DFT results

With HSE06, we obtain for wurtzite-derived ZnTiN2 a calculated Eg^dir of 3.97 eV.
Calculations on B6PoO12 in R-3 with HSE06 yield a calculated Eg^dir of 3.17 eV and a calculated band gap including spin-orbit coupling of 2.98 eV.
With r2SCANh, we obtain for SrSiP2 in P212121 a calculated Eg^dir of 2.62 eV, a calculated band gap including spin-orbit coupling of 2.43 eV, a density of 3.20 g/cm3 and a ΔE vs. competing phases of 12 meV atom⁻¹.
With HSE06, we obtain for InRuO4 in P21/c a calculated Eg^dir of 1.90 eV.
With HSE06, we obtain for LaVO4 in I41/a a calculated Eg^dir of 4.91 eV, a density of 5.25 g/cm3 and a ΔE vs. competing phases of 41 meV atom⁻¹.
With HSE06, we obtain for K2LiAlAs2 in P-4m2 a calculated Eg^dir of 1.26 eV and a calculated band gap including spin-orbit coupling of 1.12 eV.
Calculations on La2Te2S in Cmc21 with r2SCANh yield a calculated Eg^dir of 2.07 eV, a density of 5.57 g/cm3 and a ΔE vs. competing phases of 35 meV atom⁻¹.
Calculations on trechmannite (AgAsS2) with r2SCAN+rVV10 yield a calculated Eg^dir of 0.55 eV. In the lab, AgAsS2 (phase not stated) shows a smallest direct gap of 2.14 eV (293 K, photoconductivity spectral maximum).